crystal	space group	case	functional	result
trigonal Mo2NbS8Ti	P3m1, No. 156	-	LDA (VWN)	electronic density of states near the Fermi level (within about 0.4 eV) 0.306 states/eV per atom
orthorhombic In2N3Sc	Cmc21, No. 36	uniaxial [001] strain of -1%	DFT (PBE)	mean atomic volume 15.4 Å3/atom
SnCSi6	R3m	-	DFT (PBE)	ρ 3.249 g/cm^3; mean nearest-neighbour (NN) spacing 2.180 Å; a 7.530 Å; lattice constant c 9.344 Å; average distance from the C site to its 4 nearest neighbors 2.091 Å
cubic BaFeO3	Pm-3m, No. 221	biaxially strained by +1% in the (001) plane, cell otherwise fixed	DFT (PBEsol)	mean nearest-neighbour (NN) spacing 2.117 Å; minimum first-shell coordination distance d_min of Fe 1.945 Å; longest Fe–neighbour distance in the first coordination sphere 1.965 Å